SevenNet-l3i5 (machine-learned potential) gives tantalum arsenide (space group Immm, No. 71) a volume of 18 Å³ per atom.

PBEsol predicts that Y4BNS2 (space group P2/m) has a volume of 18 Å³ per atom.

r2SCAN gives Mg2Nb2Zr (space group I4/mmm, No. 139) a volume of 20 Å³ per atom.

mBEEF predicts that Ca2LaNbO6 (space group R3, No. 146) has a volume of 15 Å³ per atom.